In experiments on bulk Fe (Im-3m), the band gap is 0 eV (a metal, no gap). With DFT (PBE), we obtain for α-elemental iron (110) (11.8-Å-thick slab) a calculated band gap E_g of 0.00 eV.
With PET-MAD-S 1.6+D3(BJ) (machine-learned potential), we obtain for the point defect N_Se (3-fold site) in laitakarite (Bi4Se3) (site fraction 1/12) an energy of substitution of 2.33 eV.
With DFT-LDA, we obtain for Mg2PtSi (10-10) (P6_3/mmc, hexagonal) (3.7-Å-thick slab) an avg. NN distance r_NN of 2.374 Å, a slab thickness between the outermost nuclei of 2.724 Å and a minimum interatomic distance of 2.159 Å.
Calculations on Ag2Cd (001) (Immm, orthorhombic) (13.5-Å-thick slab) with DFT (PBE) yield an avg. NN distance r_NN of 2.912 Å, a slab thickness between the outermost nuclei of 11.75 Å and a minimum interatomic distance of 2.884 Å.
Calculations on the point defect Fe_Pt in Pt2Si3 (P6_3/mmc, hexagonal) (site fraction 1/12) with r2SCAN meta-GGA yield a density of states within about 0.4 eV of the Fermi energy of 0.266 states/eV per atom.
Calculations on an atomically thin sheet of Ta2PdS6 (C2/m, monoclinic) (1 ML) with DFT-LDA (remark: doubtful: the k-mesh, or the interpolation on it, may be too coarse) yield a density of states within about 0.2 eV of the Fermi energy of 0.153 states/eV per atom.
With DFT (PBEsol), we obtain for scandium orthoaluminate (R3c, rhombohedral) (remark: doubtful) an average electron effective mass of 2.76 m0.
With DFT (PBEsol), we obtain for rock-salt scandium mononitride (001) (6.8-Å-thick slab) (remark: doubtful: it includes the strain energy of another functional's geometry) a surface energy σ of 1.38 J/m2.
With DFT (PBE), we obtain for MgCdZn2S4 (11-20) (P3m1, trigonal) (9.8-Å-thick slab) a calculated min. direct gap of 2.714 eV.
Calculations on gallium orthoniobate (010) (Cmmm, orthorhombic) (6.7-Å-thick slab) with r2SCAN meta-GGA yield a CBM depth below vacuum of 4.18 eV.
Calculations on the (010) surface of ZrTiNbN3 (Imm2) (4.4 Å film) with DFT (PBEsol) yield an avg. NN distance r_NN of 2.137 Å, a slab thickness between the outermost nuclei of 2.513 Å and a minimum interatomic distance of 2.128 Å.
With DFT (PBEsol), we obtain for Pb2SSe (110) (P4/mmm, tetragonal) (6.0-Å-thick slab) a CBM depth below vacuum of 3.13 eV.